| Formula | System | Method | Remark | gas permeation barrier, taken as the maximum insertion energy along the easiest path through the glass with respect to the free gas [eV] | Migration barrier from the lowest-energy site to the highest saddle point on the most favorable path through the glass [eV] | ZPE correction to the permeation barrier [eV] |
|---|---|---|---|---|---|---|
| OH-containing amorphous SiO2 (OH/Si molar ratio 1/6, cell composition Si36O75H6) | one CO molecule, one cell's bottleneck, 12 Si/12 O ring, center 0.5 Å from nearest undisplaced glass atom, min. contact C–H 2.50 Å | r2SCAN+rVV10 | not checked against measurements; the glass is a bond-switching model; the top is approximate, as no saddle converged | 0.59 | 0.93 | 0.04 |